Q: What does DFT-r2SCAN give for AuGaAl in P4/nmm?
A: The mean Bader charge (Au) is -2.40 e, the mean Bader charge (Ga) is 0.49 e and the mean Bader charge (Al) is 1.91 e.

Task: estimate the DFT-r2SCAN result for Fr3EuF6 in R-3m.
Answer: volume 27.2 Å³ per atom